* W(110) (clean surface), tricarbonyl(cycloheptatriene)molybdenum adsorbed on a full inhibitor layer of butylphosphonic acid (bound by BuPO3H2 → PC4H10O3* + ½ H2; 5.4 per nm²), 1.48 nm² cell: optB88-vdW//r2SCAN+rVV10 (remark: not checked against measurements) molecular adsorption energy (negative if bound) -0.81 eV